Formula & Symmetry & Method & Bulk modulus [GPa] \\
\hline
Ir$_2$Cu$_4$Al$_9$ & P$\bar{3}$m1 & SevenNet-0 (machine-learned potential) & 117 \\